Task: estimate the HSE06 on r2SCAN+rVV10 geometries result for tetragonal (P42/nmc) Hf0.5Zr0.5O2 with Ce on 12.5% of the cation sites (clamped to the polar phase's (001) plane at -2% biaxial strain, in its own lowest orientation, one quasi-random Hf14Zr14Ce4O64 cell) (remark: not checked against measurements).
Answer: calculated band gap (counting any defect levels) 4.06 eV

Task: estimate the LDA on r2SCAN+rVV10 geometries result for the 180° domain wall on (11-20) in wurtzite ZnSe (the armchair inversion boundary) (remark: not checked against measurements).
Answer: wall energy 181.9 mJ/m² and barrier for the whole wall to move one step 139.3 mJ/m²

Task: estimate the DFT (r2SCAN) result for an O atom (bonded to 3 Ga and 1 Zn; to 2 Ga and 1 Zn without the defect; 2.59 Å from the defect) at interstitial H (charge -1; as H on metal; nearest metals Ga at 1.7 Å, Ga at 1.7 Å, Ga at 2.8 Å, Ga at 3.1 Å and Zn at 3.3 Å) in amorphous In-Ga-Zn oxide (In:Ga:Zn = 2:1:1) (remark: such values missed their lab check; a learned potential made the glass; usually not the lowest form at this charge).
Answer: quadrupole coupling C_Q of ¹⁷O -3.80 MHz and field-gradient asymmetry η 0.78

Task: estimate the ωB97M-V/SMD//B3LYP-D4 result for the first intermediate in the aqueous cleavage of the Si-N bond of Si(NH2)2F-NHSiH3 (a cluster model of silicon nitride) by OH⁻ with N(CH3)4⁺ (3 further explicit waters, etchant at 1 mol/L, its parts already together, associative path; at this point: adduct).
Answer: Si-N Wiberg bond order (bond to the leaving group) 0.72, intrinsic atomic orbital charge on the central Si 1.78 e, intrinsic atomic orbital charge on the leaving N -1.18 e and Si-O Wiberg bond order (new bond) 0.54

Q: What does TASK on r2SCAN geometries give for GaAs (F-43m) with Be on 6.25% of the Ga sites (1.4×10²¹ cm⁻³) (periodic array of neutral dopants, at the undoped r2SCAN lattice, no spin-orbit coupling) (remark: not checked against measurements)?
A: The Fermi level below the valence band edge is 0.353 eV and the Fermi level below the conduction band edge is 1.969 eV.

Q: What does DFT-PBEsol give for diffusion of the Al vacancy along the Σ9 (221)[1-10] symmetric tilt grain boundary in CsCl-type NiAl (remark: not checked against measurements)?
A: The segregation energy from the same defect in bulk NiAl (negative if bound) is -0.28 eV.

Task: estimate the r2SCAN ΔSCF on r2SCAN+rVV10 geometries result for a surface Ti atom (bonded to 5 N, and to C of the adsorbate; level with the adsorbate-free surface's top heavy atom; one of 2 alike) beside intact adsorbed thiophene on bare TiN(100) (coverage 0.86 per nm²) (remark: its lab check passed, but had no case like this; its calibration, in a metal, may not carry over).
Answer: core-level Ti 2p3/2 binding energy (from the Fermi level, calibrated to one measured line) 455.02 eV

Task: estimate the ωB97M-V/SMD//B3LYP-D4 result for the aqueous cleavage of the Hf-N bond of Hf(OH)3-NHHf(OH)3 (a cluster model of the oxidised surface of a nitride of Hf) by HF2⁻ (3 further explicit waters, etchant at 1 mol/L, a path on which the metal first binds the new group) (remark: this method missed its lab check; the change with temperature is unreliable; the metal has fewer neighbors than in many solids, so may react far more easily than its film; the metal may hold too few waters; ωB97M-V's barriers on metals are below measured ones; forms with a further bridge, which can be much lower, were left out).
Answer: Gibbs energy barrier at 80 °C (largest rise from the reactants or any minimum reached first, even off the path) 96.7 kJ/mol and log10 of the Eyring rate per bond in s⁻¹ (80 °C, 1 mol/L of etchant) -1.4

Task: estimate the DFT (r2SCAN) result for a H interstitial (H_i) in zinc-blende ZnS (lowest-energy structure on the migration pathway) (remark: not checked against measurements).
Answer: lowest principal value of the elastic dipole (positive if it expands the crystal) (charge -1, Fermi level at the valence band top) 0.2 eV, middle principal value of the elastic dipole (positive if it expands the crystal) (charge -1, Fermi level at the valence band top) 1.9 eV and highest principal value of the elastic dipole (positive if it expands the crystal) (charge -1, Fermi level at the valence band top) 3.0 eV

Q: What does rev-vdW-DF2 give for the reaction of adsorbed SiN(CH3)2 with adsorbed H to give adsorbed HN(CH3)2 and adsorbed Si on the Si-terminated (10-12) surface of NbSi2 (remark: this method missed its lab check; the saddle is only one stage's, and another may be higher; DFT didn't follow the whole path)?
A: The activation barrier from the separately adsorbed reactants is 1.37 eV.

Q: What does ωB97M-V//ωB97X-D3(BJ) give for the gas-phase EI fragmentation pathway Ru(CO)4(N2) + e⁻ → [Ru(CO)3(N2)]⁺ + CO + 2e⁻ (remark: not checked against measurements; far from the other functionals)?
A: The thermochemical threshold energy at 0 K is 8.12 eV.

Task: estimate the r2SCAN+rVV10 result for a vacuum-separated ZrO2 (100) slab containing 6 cation layers and constructed from the monoclinic structure (space group P21/c) (surface loading of 1 HCl for every 28 Å² of each face) (remark: not checked against measurements).
Answer: effective coordination number in cation layer 1 (counted from the surface, mean of both faces) 5.9, effective coordination number in cation layer 2 (counted from the surface, mean of both faces) 6.7 and effective coordination number in cation layer 3 (counted from the surface, mean of both faces) 6.7

Task: estimate the ωB97M-V//r2SCAN+rVV10 result for the reaction La* + Cl* + Hacac(g) → La(acac)* + HCl(g) at a top La atom (originally bonded to 8 Cl) on LaCl3(10-10) facet (1.96 nm² surface cell) (remark: not checked against measurements).
Answer: reaction energy of the ligand's uptake -0.31 eV

Task: estimate the DFT (r2SCAN) result for Ge (Fd-3m) doped with 0.463 at.% substitutional Sb (2.0×10²⁰ cm⁻³) (non-SOC calculation, ordered array of neutral impurities, host at its undoped r2SCAN lattice constants, conduction band edge defined at L) (remark: not checked against measurements).
Answer: band velocity relative to the undoped band's (corrected for the array's band folding, at the Fermi surface) 1, spectral weight kept by the unfolded band (at the Fermi surface) 99 %, share of the band on Sb (at the Fermi surface) 1.0 % and share of the band on the replaced atom before doping (at the Fermi surface) 0.5 %

Task: estimate the hybrid DFT (HSE06) result for one H substituting for O in amorphous InGaZnO4 (averaged over 4 sites with Ga2Zn1 surroundings) (remark: a learned potential made the glass; not checked against measurements; in r2SCAN it would probably ionise first at some sites).
Answer: lowest single-hop barrier (charge +1, H moves among the metals) 1.56 eV

Task: estimate the DFT (r2SCAN) result for an O atom (bonded to 3 Zn; 3.76 Å from the defect) at interstitial H (charge -1; as H on metal; nearest metals Ga at 1.6 Å, Zn at 2.1 Å, In at 2.7 Å, Zn at 3.2 Å and Ga at 3.3 Å) in amorphous InGaZnO_x (In/Ga/Zn molar ratio 1/3/6) (remark: such values missed their lab check; a learned potential made the glass; usually not the lowest form at this charge; includes a lasting rearrangement of the glass).
Answer: quadrupole coupling C_Q of ¹⁷O 3.05 MHz and field-gradient asymmetry η 0.73